{"formula": "a-InGaZnO4 (cooling rate 270 K/ps)", "case": "O atom (bonded to 2 In and 2 Ga; 2.87 Å from the defect) at an O vacancy holding one H (charge +1; as H on metal; the missing O was bonded to 1 In and 2 Zn; nearest metals Zn at 1.8 Å, In at 2.2 Å, Zn at 2.3 Å, In at 2.8 Å and Ga at 3.1 Å)", "xc": "HSE06 on r2SCAN geometries", "remark": "such values missed their lab check; a learned potential made the glass; includes a lasting rearrangement of the glass", "electric quadrupole coupling constant C_Q of the O-17 nucleus [MHz]": 3.81}